DFT results

W2CuCaO8 in P-1, phosphorus incorporated on the oxygen sublattice (site 4 of 4), site fraction 1/32 by HSE06 (remark: doubtful: it includes the strain energy of another functional's geometry) → substitution energy E_sub 5.42 eV
Mg9Ca2Sr in R-3m, scandium incorporated on the calcium sublattice, site fraction 1/8 by r2SCAN (remark: doubtful: it includes the strain energy of another functional's geometry) → substitution energy E_sub 0.58 eV
WPt8 in I4/mmm, Pd substituting for Pt (next to 10 Pt and 2 W), 1 in 24 by r2SCAN → substitution energy E_sub -0.03 eV
Mn4Cu3EuO12 in Im-3, chromium incorporated on the manganese sublattice, site fraction 1/8 by PBEsol (remark: not the ground state) → substitution energy E_sub -0.65 eV
AlFe2Ge in Fm-3m, zinc incorporated on the iron sublattice, site fraction 1/16 by PBEsol → substitution energy E_sub 1.35 eV
Bi2OS2 in Cmme, phosphorus incorporated on the sulfur sublattice (4-fold site), site fraction 1/12 by HSE06+D3(BJ) (remark: doubtful: it includes the strain energy of another functional's geometry) → substitution energy E_sub 2.14 eV
Au2Mg2Ca in I4/mmm, hafnium incorporated on the calcium sublattice, site fraction 1/5 by r2SCAN → substitution energy E_sub 1.88 eV
Ru2Al3 in I4/mmm, Pt substituting for Al (next to 6 Al and 8 Ru), 1 in 15 by HSE06 → substitution energy E_sub 1.70 eV
ScGe2 in Cmcm, arsenic incorporated on the germanium sublattice (next to 2 Ge and 6 Sc), site fraction 1/36 by HSE06 → substitution energy E_sub -0.64 eV
rutile GeO2 in P42/mnm, Ru substituting for Ge, 1 in 16 by r2SCAN → substitution energy E_sub 2.18 eV
hexagonal CrSi2, zinc incorporated on the silicon sublattice, site fraction 1/18 by r2SCAN → substitution energy E_sub 0.93 eV
Ga2RuV5 in P-4m2, niobium incorporated on the vanadium sublattice (site 1 of 2), site fraction 1/20 by PET-OMat-S (machine-learned potential) → substitution energy E_sub 0.41 eV